DFT results

Within DFT-r2SCAN, ordered Rb2Se0.5Te0.5 in P4/mmm, #123 is found to have an atomic volume of 47.7 Å³ per atom. Within HSE06+D3(BJ), Ge2STe3 in Cm is found to have an atomic volume of 30.6 Å³ per atom.